Relaxed structures from a DFT study of these cases:
- an O vacancy with 2 N in place of 2 O beside it near the interface of amorphous HfO2 on amorphous Al2O3
- an O vacancy near the interface of amorphous HfO2 on amorphous Al2O3

They can include metastable forms and reference structures, such as a clean host or a free molecule. Learned potentials proposed many of the starting structures, and made any amorphous part.

A periodic cell (Al52Hf40N2O155, charge +1, net moment 1 μB), relaxed in r2SCAN:
249
Lattice="11 0 0 0 11 0 0 0 23.3476" pbc="T T T"
Al 3.301 7.161 0
O 0.769 4.527 0.141
Hf 0.065 6.564 0.194
Hf 4.716 2.341 0.446
Hf 1.188 9.479 0.38
O 9.692 3.089 0.514
O 3.757 5.458 0.521
O 2.421 0.152 0.592
O 7.149 7.311 0.598
Hf 8.2 1.84 0.818
Hf 4.535 9.998 0.949
O 1.768 7.556 1.139
Hf 8.123 8.963 1.12
O 10.131 8.269 1.159
O 4.427 7.845 1.306
O 8.629 10.987 1.51
O 7.496 5.024 1.555
O 0.992 1.93 1.696
O 6.34 9.853 1.78
Hf 5.337 5.844 1.851
O 4.42 1.228 2.032
O 5.096 3.795 1.957
O 10.239 5.73 2.049
Hf 0.094 3.782 2.125
O 1 9.688 2.444
O 7.094 1.78 2.641
O 3.535 9.977 2.671
Hf 2.37 0.725 2.784
O 1.683 4.361 3.008
Hf 2.897 8.052 3.031
Hf 10.701 8.117 3.179
O 8.426 8.979 3.194
Hf 8.412 5.244 3.293
O 3.915 6.327 3.319
Hf 7.366 10.886 3.372
O 9.556 3.489 3.515
O 6.604 6.454 3.529
Hf 5.259 2.653 3.659
O 1.276 7.03 3.688
O 3.44 1.858 4.15
O 7.098 3.975 4.338
O 9.381 6.891 4.275
O 8.954 0.528 4.489
O 1.227 0.816 4.455
O 4.47 4.26 4.577
Hf 2.513 5.244 4.566
O 6.356 9.741 4.749
Hf 7.42 7.928 4.759
O 3.126 8.575 4.933
Hf 8.385 2.491 5.015
O 10.742 9.039 4.986
O 6.436 1.552 5.131
Hf 10.738 0.007 5.464
O 1.852 3.552 5.564
Hf 5.616 5.573 5.641
O 5.684 7.598 5.848
O 7.656 6.049 5.884
O 4.122 0.264 6.033
Hf 4.548 9.282 6.02
Hf 2.575 1.638 6.103
O 1.169 6.057 6.067
O 10.226 2.042 6.195
O 9.908 5.065 6.23
Hf 10.309 7.142 6.252
O 8.531 8.516 6.342
O 3.695 5.929 6.371
O 1.35 10.989 6.841
O 4.287 2.82 6.925
O 8.013 3.113 6.904
Hf 0.572 4.127 6.992
Hf 5.623 1.24 7.125
O 0.707 8.146 7.428
O 9.83 10.572 7.418
O 7.679 0.754 7.548
Hf 8.239 5.029 7.514
O 6.147 5.01 7.568
Hf 2.443 6.926 7.651
Hf 7.833 9.77 7.681
O 5.796 10.146 7.652
O 1.516 2.44 7.83
O 3.578 8.713 7.838
Hf 9.372 1.714 8.071
O 9.352 6.737 8.137
O 9.978 3.777 8.427
O 1.378 5.314 8.433
Hf 0.594 9.946 8.382
O 3.735 0.855 8.556
Hf 4.743 3.945 8.591
O 5.913 2.295 8.888
O 3.925 5.878 9.099
O 10.911 0.791 9.391
Hf 4.233 10.063 9.359
O 8.374 9.192 9.472
Hf 2.113 1.687 9.626
O 3.113 3.53 9.75
O 2.063 10.397 9.734
O 5.735 8.559 9.814
O 2.17 7.347 9.918
O 8.818 2.156 10.018
O 10.946 8.707 10.01
O 8.124 5.236 10.111
Hf 9.47 7.391 10.053
Hf 2.069 5.237 10.343
Hf 9.706 3.956 10.419
O 5.86 10.984 10.396
O 0.786 3.56 10.499
Hf 4.355 7.247 10.55
O 5.624 3.988 10.636
Hf 5.611 1.919 10.933
O 10.705 5.943 10.923
Hf 7.116 9.543 11.093
O 3.711 1.441 11.195
O 3.625 9.064 11.157
Al 6.749 5.103 11.31
Hf 10.133 0.811 11.357
Hf 1.545 8.97 11.383
O 1.256 1.382 11.636
O 5.968 6.667 11.585
O 8.341 7.728 11.675
O 8.224 0.166 11.788
O 3.318 6.008 11.855
O 10.959 10.097 12.144
N 10.113 2.864 12.197
Al 0.982 3.095 12.26
Al 2.81 1.131 12.715
O 6.47 2.012 12.73
Al 0.081 6.153 12.694
O 1.276 7.457 12.767
O 1.186 4.788 12.866
Al 7.114 7.136 12.931
O 6.607 9.003 12.971
N 7.159 5.093 13.125
O 2.142 10.404 13.169
Al 8.066 1.298 13.318
O 2.347 2.77 13.399
Al 2.886 6.588 13.514
O 9.839 0.76 13.633
O 9.706 5.941 13.65
O 4.287 0.58 13.655
Al 0.357 10.666 13.876
O 3.571 8.186 14.012
Al 8.658 4.624 14.074
O 8.701 2.846 14.188
Al 5.739 4.686 14.214
O 4.588 5.947 14.229
Al 3.58 9.974 14.237
O 7.097 0.394 14.525
Al 5.598 1.417 14.492
Al 6.849 9.639 14.628
Al 1.727 4.064 14.651
O 6.79 7.332 14.773
O 0.882 1.179 14.888
Al 10.29 2.125 14.863
O 5.516 3.147 14.999
O 2.18 5.807 15.029
Al 4.917 7.552 15.048
O 10.945 3.844 15.211
O 10.824 9.641 15.205
O 5.194 9.502 15.311
O 8.247 9.183 15.616
O 2.984 10.721 15.734
O 8.436 5.229 15.813
Al 2.234 1.315 16.024
O 2.53 3.159 15.983
Al 8.229 7.362 15.959
O 9.649 1.234 16.264
O 9.993 7.109 16.256
Al 9.346 10.43 16.321
O 5.174 1.123 16.403
Al 10.324 5.229 16.377
Al 0.096 8.473 16.509
O 4.364 7.32 16.706
Al 2.393 6.279 16.788
Al 4.411 10.48 16.848
Al 5.559 2.86 16.863
O 5.887 4.769 17.012
O 1.686 7.946 17.118
O 7.34 2.861 17.256
Al 7.658 4.67 17.345
O 0.824 5.507 17.263
Al 8.551 1.667 17.542
O 7.356 7.238 17.516
O 10.372 9.731 17.622
O 8.037 10.996 17.613
O 2.527 1.514 17.736
Al 2.634 3.362 17.78
O 9.699 4.414 17.913
Al 5.635 7.769 17.852
O 5.617 9.563 17.936
O 3.232 5.206 17.957
O 3.105 10.117 18.176
O 4.437 3.144 18.39
Al 4.946 5.046 18.482
Al 2.215 8.709 18.632
Al 7.013 10.24 18.778
O 1.24 3.526 18.911
Al 0.26 5.024 18.948
O 9.154 2.079 19.12
O 7.721 5.15 19.08
O 5.4 6.676 19.204
Al 10.742 10.395 19.226
Al 2.715 0.516 19.259
Al 8.016 6.975 19.312
O 9.729 7.001 19.524
O 0.89 0.657 19.562
Al 8.909 3.869 19.58
O 7.61 8.827 19.59
O 0.769 9.024 19.633
O 1.148 6.276 19.894
O 3.116 7.939 19.911
O 6.74 0.462 20.092
Al 1.047 2.334 20.208
O 5.406 4.477 20.24
O 2.798 2.003 20.289
Al 4.037 3.222 20.337
Al 0.063 7.597 20.415
O 9.475 10.787 20.372
Al 8.31 1.32 20.54
O 10.367 4.234 20.526
O 3.817 10.658 20.549
Al 2.713 6.315 20.73
O 7.925 3.095 20.893
Al 5.732 6.113 21.008
O 3.031 4.54 21.095
O 7.309 6.95 21.092
Al 3.994 8.906 21.156
Al 5.31 0.344 21.267
Al 7.255 8.69 21.316
O 5.128 2.273 21.389
Al 6.437 3.507 21.647
O 5.679 9.395 21.607
O 4.334 6.994 21.721
O 0.507 2.41 21.919
O 0.1 8.113 22.142
Al 9.582 10.634 22.124
O 8.516 1.019 22.313
Al 10.396 3.872 22.34
O 6.354 5.099 22.44
O 1.947 6.345 22.374
O 8.437 9.324 22.461
O 9.452 5.539 22.715
O 3.099 8.98 22.775
Al 2.523 4.569 22.868
O 0.101 10.957 22.917
O 5.157 0.446 23.042
O 2.84 2.806 23.229
Al 1.365 1.544 23.302
O 6.661 2.729 23.304
Al 7.77 5.784 23.277

A periodic cell (Al52Hf40N2O155, charge +1, net moment 1 μB), relaxed in r2SCAN:
249
Lattice="11 0 0 0 11 0 0 0 23.3476" pbc="T T T"
Al 3.326 7.148 0.005
O 0.778 4.506 0.137
Hf 0.072 6.546 0.207
Hf 1.206 9.48 0.363
Hf 4.722 2.317 0.465
O 9.698 3.059 0.496
O 3.778 5.443 0.522
O 2.429 0.146 0.557
O 7.17 7.28 0.561
Hf 8.195 1.829 0.808
Hf 4.538 9.981 0.944
O 1.776 7.572 1.143
O 10.125 8.252 1.15
Hf 8.114 8.937 1.089
O 4.445 7.823 1.313
O 8.632 10.982 1.487
O 7.482 4.997 1.552
O 1.005 1.926 1.682
O 6.349 9.829 1.756
Hf 5.349 5.824 1.871
O 4.406 1.199 2.036
O 5.085 3.775 1.984
O 10.216 5.677 2.018
Hf 0.077 3.763 2.137
O 0.964 9.765 2.406
O 7.066 1.762 2.645
O 3.504 9.958 2.639
Hf 2.357 0.717 2.78
O 1.659 4.374 3.024
Hf 2.907 8.036 3.051
Hf 10.691 8.22 3.17
O 8.445 9.002 3.172
Hf 8.424 5.262 3.287
O 3.912 6.311 3.334
Hf 7.398 10.877 3.343
O 9.543 3.488 3.523
O 6.614 6.474 3.497
Hf 5.259 2.641 3.698
O 1.245 7.095 3.693
O 3.451 1.833 4.171
O 9.391 6.928 4.234
O 1.211 0.872 4.446
O 7.101 4.013 4.352
O 8.92 0.575 4.518
O 4.475 4.246 4.624
Hf 2.533 5.219 4.576
O 6.324 9.783 4.7
Hf 7.412 7.955 4.756
O 3.155 8.64 4.928
O 10.748 9.119 4.971
Hf 8.352 2.54 5.08
O 6.414 1.645 5.252
Hf 10.722 0.082 5.466
O 1.867 3.556 5.587
Hf 5.639 5.588 5.672
O 5.672 7.634 5.838
O 7.654 6.12 5.875
Hf 4.578 9.347 6.023
O 4.153 0.344 6.132
Hf 2.578 1.66 6.135
O 1.209 6.06 6.054
O 10.21 2.079 6.228
O 9.933 5.098 6.202
Hf 10.372 7.191 6.176
O 8.52 8.637 6.268
O 3.71 5.97 6.365
O 1.363 0.035 6.824
O 8.017 3.177 6.965
Hf 0.573 4.169 6.999
O 4.305 2.905 7.081
Hf 5.624 1.339 7.266
O 0.806 8.188 7.353
O 9.841 10.627 7.407
Hf 8.281 5.121 7.543
O 6.15 5.044 7.577
Hf 2.492 6.95 7.62
O 7.681 0.846 7.718
Hf 7.851 9.847 7.673
O 5.811 10.195 7.681
O 3.577 8.744 7.839
O 1.486 2.456 7.85
O 9.44 6.923 7.965
Hf 9.408 1.79 8.123
Hf 0.594 9.946 8.341
O 10.016 3.802 8.423
O 1.375 5.39 8.441
O 3.73 0.919 8.657
Hf 4.791 4.041 8.739
O 5.936 2.427 9.106
O 3.928 5.949 9.175
O 10.906 0.782 9.388
Hf 4.208 10.089 9.381
O 8.334 9.257 9.456
Hf 2.045 1.729 9.661
O 3.041 3.563 9.697
O 8.278 5.451 9.675
O 2.021 10.424 9.746
O 5.693 8.527 9.838
Hf 9.324 7.416 9.939
O 10.92 8.719 9.925
O 2.169 7.336 10.11
O 8.969 2.219 10.195
Hf 2.047 5.244 10.331
O 5.738 0.019 10.442
Hf 9.609 4.127 10.406
O 0.712 3.672 10.55
Hf 4.372 7.311 10.665
O 10.579 6.064 10.915
Hf 5.434 1.953 11.085
O 5.274 4.005 11.059
O 3.589 9.115 11.179
Hf 7.013 9.552 11.172
Hf 10.075 0.652 11.305
O 3.492 1.49 11.293
Hf 1.496 8.965 11.33
O 8.191 7.76 11.604
O 8.175 0.168 11.827
O 0.955 1.504 11.765
O 5.827 6.73 11.917
O 3.387 5.833 11.983
O 10.857 10.007 12.133
Al 0.742 3.278 12.313
N 9.87 3.662 12.515
Al 5.266 5.134 12.458
Al 10.801 6.286 12.676
Al 2.606 1.224 12.821
O 6.353 1.878 12.843
O 1.1 7.517 12.797
O 1.022 5.01 12.937
Al 7.406 6.698 12.917
O 6.359 9.334 12.945
O 2.057 10.401 13.122
Al 7.987 1.226 13.396
O 2.185 2.937 13.358
N 6.902 4.875 13.421
O 9.221 6.167 13.447
O 9.879 0.912 13.484
Al 2.55 6.558 13.472
O 4.084 0.659 13.78
Al 0.318 10.669 13.836
Al 8.618 4.393 13.865
O 3.477 8.067 13.912
O 4.629 5.697 14.233
Al 3.505 9.915 14.197
O 8.529 2.687 14.42
Al 5.557 1.325 14.503
O 7.073 0.316 14.641
O 6.793 7.394 14.627
Al 6.788 9.536 14.624
Al 1.678 4.058 14.715
O 0.889 1.169 14.835
Al 10.238 2.124 14.88
Al 4.877 7.452 14.875
Al 5.872 4.647 14.977
O 2.156 5.784 15.064
O 5.439 2.953 15.238
O 10.903 3.846 15.215
O 10.778 9.654 15.167
O 5.084 9.397 15.262
O 8.237 9.126 15.598
O 2.871 10.563 15.745
O 8.492 5.204 15.766
Al 8.261 7.29 15.846
Al 2.22 1.218 16.019
O 2.471 3.085 15.977
O 10.054 7.076 16.133
O 9.694 1.165 16.279
Al 9.302 10.373 16.325
Al 10.316 5.204 16.378
O 5.153 0.842 16.52
Al 0.11 8.467 16.459
O 4.365 7.215 16.579
O 5.993 4.896 16.823
Al 2.404 6.251 16.797
Al 4.334 10.27 16.834
Al 5.56 2.478 16.977
O 1.684 7.914 17.113
O 7.301 2.811 17.339
Al 7.749 4.619 17.308
O 0.814 5.481 17.284
O 7.411 7.2 17.442
Al 8.568 1.628 17.532
O 10.371 9.684 17.604
O 8.019 10.966 17.596
O 2.553 1.459 17.724
Al 5.659 7.649 17.723
Al 2.636 3.306 17.755
O 9.668 4.35 17.883
O 3.269 5.123 17.896
O 5.602 9.418 17.905
O 3.079 10.042 18.196
O 4.51 3.101 18.315
Al 5.002 4.971 18.381
Al 2.174 8.65 18.653
Al 6.977 10.175 18.726
O 1.234 3.493 18.89
Al 0.249 5.002 18.961
O 7.695 5.104 19.037
O 9.179 2.036 19.108
O 5.403 6.606 19.106
Al 2.731 0.469 19.249
Al 8.036 6.946 19.245
Al 10.736 10.359 19.214
O 9.759 6.881 19.467
O 7.684 8.81 19.539
O 0.906 0.609 19.554
Al 8.892 3.824 19.569
O 0.731 8.971 19.639
O 1.167 6.233 19.908
O 3.11 7.903 19.915
O 6.728 0.42 20.044
O 2.815 1.992 20.237
Al 1.052 2.294 20.183
O 5.393 4.439 20.191
Al 4.036 3.213 20.362
Al 0.046 7.533 20.412
O 9.481 10.768 20.367
Al 8.302 1.272 20.51
O 10.351 4.202 20.51
O 3.82 10.636 20.544
Al 2.729 6.292 20.75
O 7.902 3.042 20.852
Al 5.748 6.079 20.942
O 7.309 6.934 21.004
O 3.034 4.517 21.112
Al 4.015 8.875 21.135
Al 5.322 0.313 21.255
Al 7.282 8.666 21.258
O 5.131 2.244 21.38
Al 6.439 3.472 21.633
O 5.704 9.372 21.552
O 4.361 6.96 21.693
O 0.528 2.394 21.899
O 0.082 8.059 22.13
Al 9.575 10.622 22.119
O 8.494 0.999 22.297
Al 10.413 3.855 22.332
O 6.392 5.079 22.378
O 1.969 6.335 22.393
O 8.436 9.301 22.437
O 9.463 5.513 22.701
O 3.134 8.958 22.764
Al 2.534 4.556 22.884
O 0.098 10.937 22.899
O 5.174 0.422 23.034
O 2.857 2.792 23.226
Al 1.379 1.541 23.291
O 6.655 2.725 23.301
Al 7.782 5.737 23.276

A periodic cell (Al52Hf40N2O155, charge +1, net moment 1 μB), relaxed in r2SCAN:
249
Lattice="11 0 0 0 11 0 0 0 23.3476" pbc="T T T"
Al 7.804 5.726 0
Al 3.319 7.156 0.02
O 0.769 4.506 0.143
Hf 0.07 6.546 0.233
Hf 1.2 9.482 0.34
Hf 4.712 2.299 0.443
O 2.433 0.153 0.545
O 9.687 3.08 0.512
O 3.776 5.448 0.526
O 7.123 7.241 0.648
Hf 8.187 1.836 0.812
Hf 4.522 9.989 0.966
O 10.077 8.233 1.138
Hf 8.081 8.932 1.074
O 1.757 7.586 1.175
O 4.428 7.829 1.325
O 8.599 10.97 1.467
O 7.506 4.97 1.603
O 0.987 1.926 1.668
Hf 5.387 5.821 1.834
O 6.324 9.813 1.783
O 5.09 3.756 1.948
O 4.434 1.147 2.01
O 10.222 5.664 2.027
Hf 0.071 3.758 2.129
O 0.924 9.812 2.366
O 7.092 1.767 2.643
Hf 2.353 0.707 2.738
O 3.481 9.936 2.685
O 1.681 4.396 2.973
Hf 2.921 8.009 3.082
Hf 10.7 8.251 3.128
O 8.443 9.008 3.156
O 3.944 6.3 3.33
Hf 7.368 10.867 3.348
Hf 8.449 5.263 3.353
O 9.545 3.477 3.521
O 6.605 6.46 3.5
Hf 5.279 2.621 3.661
O 1.231 7.11 3.699
O 3.453 1.83 4.103
O 9.445 6.958 4.195
O 7.072 3.971 4.336
O 1.241 0.825 4.411
O 8.941 0.506 4.469
Hf 2.58 5.158 4.522
O 4.492 4.245 4.554
Hf 7.482 7.944 4.737
O 6.351 9.735 4.73
Hf 8.374 2.471 5.008
O 3.216 8.451 5.013
O 10.798 9.1 4.961
O 6.427 1.56 5.166
Hf 10.748 0.067 5.443
O 1.862 3.523 5.498
Hf 5.76 5.557 5.526
O 7.787 6.027 5.699
O 5.75 7.56 5.866
Hf 2.588 1.608 6.037
Hf 4.638 9.286 6.043
O 4.154 0.249 6.06
O 10.257 2.027 6.106
O 10.107 5.126 6.139
O 1.405 6.088 6.06
Hf 10.545 7.204 6.112
O 8.574 8.619 6.239
O 3.864 5.647 6.625
O 1.381 0.009 6.806
O 4.274 2.786 6.787
O 8.146 3.178 6.862
Hf 0.704 4.185 6.995
Hf 5.604 1.278 7.221
O 6.316 5.007 7.429
O 0.916 8.207 7.367
O 9.869 10.636 7.401
Hf 8.42 5.097 7.462
O 7.675 0.848 7.555
Hf 7.888 9.854 7.594
Hf 2.596 6.977 7.659
O 5.848 10.151 7.687
O 1.618 2.462 7.781
O 9.548 6.925 7.864
O 3.701 8.713 7.893
Hf 9.433 1.77 8.018
Hf 4.637 4.189 8.203
O 10.152 3.769 8.345
Hf 0.62 9.978 8.363
O 1.506 5.397 8.454
O 3.853 0.88 8.599
O 5.851 2.651 8.887
O 10.988 0.889 9.349
O 4.077 5.962 9.253
O 8.372 9.253 9.375
Hf 4.293 10.1 9.446
Hf 2.137 1.735 9.624
O 3.252 3.54 9.591
O 8.39 5.411 9.567
O 2.09 10.419 9.722
O 8.823 2.212 9.896
Hf 9.421 7.341 9.852
O 10.988 8.685 9.915
O 5.768 8.554 9.984
O 2.279 7.321 10.111
Hf 9.732 4.029 10.337
Hf 2.267 5.206 10.311
O 5.868 0.08 10.424
O 0.916 3.692 10.485
Hf 4.438 7.331 10.764
Hf 5.471 2.169 10.853
O 10.573 5.995 10.911
Hf 7.227 9.69 11.066
O 3.63 1.451 11.183
O 3.616 9.127 11.244
Hf 10.113 0.999 11.3
O 5.135 4.003 11.409
Hf 1.478 9.024 11.354
O 8.32 7.808 11.459
O 1.205 1.463 11.641
O 8.257 0.283 11.781
N 9.982 2.945 12.099
O 3.368 5.925 12.11
O 5.882 6.68 12.11
O 10.936 10.172 12.084
Al 0.813 3.203 12.24
Al 2.711 1.207 12.709
O 6.485 2.041 12.683
Al 5.156 5.161 12.686
Al 10.728 6.2 12.659
O 1.004 7.498 12.792
Al 7.397 7.27 12.892
O 0.89 4.905 13.011
O 6.868 9.088 12.982
O 2.108 10.417 13.204
Al 8.113 1.376 13.319
O 2.254 2.918 13.341
O 9.046 6.025 13.335
Al 2.469 6.68 13.524
O 4.225 0.631 13.616
O 9.82 0.781 13.681
N 6.6 4.504 13.777
Al 0.307 10.688 13.837
O 3.489 8.105 13.976
Al 5.63 1.501 14.151
Al 8.396 4.515 14.161
Al 3.586 9.978 14.225
O 8.582 2.789 14.422
O 4.563 5.664 14.402
O 7.026 0.456 14.537
Al 6.846 9.704 14.635
Al 1.609 4.098 14.652
O 6.808 7.206 14.692
O 0.9 1.197 14.861
Al 10.246 2.127 14.897
Al 4.898 7.452 14.935
O 2.079 5.837 15.063
O 10.862 3.872 15.243
O 5.177 9.405 15.208
O 10.814 9.647 15.189
Al 5.5 4.424 15.274
O 5.258 2.644 15.501
O 8.209 9.162 15.632
O 3.132 10.8 15.763
O 8.457 5.216 15.851
Al 8.209 7.318 15.912
Al 2.224 1.331 16.014
O 2.43 3.187 15.978
O 10.009 7.077 16.12
O 9.731 1.215 16.341
Al 9.334 10.412 16.348
Al 10.305 5.202 16.426
Al 0.086 8.455 16.471
O 4.301 7.19 16.594
Al 2.387 6.266 16.805
O 5.906 4.854 16.951
Al 4.318 10.268 17.027
O 1.656 7.918 17.131
Al 5.582 2.275 17.272
O 0.792 5.507 17.324
O 7.3 2.83 17.424
Al 7.693 4.662 17.398
O 5.406 0.589 17.536
O 7.36 7.126 17.476
Al 8.602 1.657 17.586
O 10.363 9.665 17.618
O 8.048 10.993 17.601
O 2.567 1.523 17.722
Al 2.586 3.359 17.773
Al 5.597 7.53 17.76
O 9.639 4.393 17.939
O 3.238 5.125 17.912
O 5.489 9.235 17.938
O 2.942 10.056 18.199
O 4.461 3.108 18.445
Al 4.939 4.923 18.505
Al 6.757 10.326 18.595
Al 2.107 8.641 18.691
O 1.197 3.508 18.916
Al 0.224 5.018 19
O 7.668 5.137 19.119
O 9.203 2.059 19.166
O 5.325 6.553 19.166
Al 10.695 10.363 19.223
Al 2.695 0.497 19.252
Al 7.997 7.027 19.275
O 7.57 8.915 19.447
O 0.862 0.63 19.512
O 9.712 6.967 19.5
Al 8.865 3.848 19.622
O 0.695 8.994 19.687
O 1.127 6.263 19.94
O 3.08 7.911 19.931
O 6.71 0.443 20.092
Al 0.994 2.291 20.188
O 2.751 1.981 20.292
O 5.37 4.43 20.294
Al 3.982 3.194 20.418
O 9.465 10.766 20.393
Al 8.285 1.268 20.533
O 10.327 4.244 20.543
Al 0.009 7.562 20.456
O 3.8 10.643 20.523
Al 2.703 6.308 20.774
O 7.87 3.042 20.874
Al 5.747 6.105 20.992
O 7.261 7.034 20.993
O 2.987 4.528 21.117
Al 3.99 8.889 21.14
Al 7.246 8.782 21.169
Al 5.298 0.314 21.263
O 5.086 2.247 21.438
O 5.66 9.394 21.57
Al 6.412 3.494 21.653
O 4.336 6.969 21.716
O 0.486 2.401 21.904
Al 9.56 10.624 22.141
O 0.091 8.088 22.168
O 8.499 1.013 22.313
Al 10.4 3.866 22.348
O 6.428 5.111 22.412
O 1.953 6.345 22.421
O 8.395 9.31 22.425
O 9.461 5.537 22.72
O 3.115 8.963 22.773
Al 2.523 4.561 22.901
O 0.098 10.952 22.895
O 5.181 0.405 23.042
O 2.839 2.795 23.229
Al 1.358 1.541 23.277
O 6.647 2.732 23.308
